DFT (PBEsol) predicts that MgTiCdGa (Pmmm) (remark: without LO-TO splitting) has a highest zone-center phonon frequency of 301 cm⁻¹.
DFT (r2SCAN) gives aluminum titanate (Al2TiO5) (Pnnm) (+3% (010) biaxial strain) (remark: doubtful) a hole mass (harmonic mean over directions) of 3.347 m_e.
DFT (PBEsol) gives Tl2AgSb (Amm2) a density of states within about 0.2 eV of the Fermi level of 0.328 states/eV per atom and a mean Fermi velocity of 8.010 10⁵ m/s.
DFT (PBEsol) gives gallium nitride (GaN) (R3m) (constrained to the AlN lattice) a hole mass (harmonic mean over directions) of 0.455 m_e. Experiment gives unstrained GaN (wurtzite, P63mc) a hole mass of 0.8 m_e (approximate).
PET-MAD-S 1.6 (machine-learned potential) gives AlGa4In2Sb7 (R3m) a formation energy of -0.23 eV per atom.
PET-OMat-S (machine-learned potential) gives Ni5USi3 (P4/mmm) a bulk modulus of 168 GPa.
r²SCAN+rVV10 predicts that D022 vanadium trialuminide (shear strain of +3.6% between the [100] and [001] directions) has a reflectance at 589 nm of 53.83 %, a refractive index at 589 nm of 5.272, an extinction coefficient at 589 nm of 2.517, a refractive index at 193 nm of 1.101 and an extinction coefficient at 193 nm of 3.292.
MS-B86bl gives Ni3Ru5 (Im-3m) a net magnetic moment of 0.21 μB per atom.
DFT (PBEsol) gives PbLaCsF6 (P31c) (P3 ordering, 100% unlike pairs) a formation energy of -3.23 eV per atom.
SCAN+rVV10 predicts that HgAuY4 (P4/mmm) has a density of states within about 0.2 eV of the Fermi level of 1.578 states/eV per atom.
hybrid DFT (HSE06) gives Hf3TiPd12 (P-3m1) a volume of 15.5 Å³ per atom.
MACE-MPA-0 (machine-learned potential) gives ordered Sn0.375Ge0.3125Si0.3125 (P3m1) a volume of 26.4 Å³ per atom.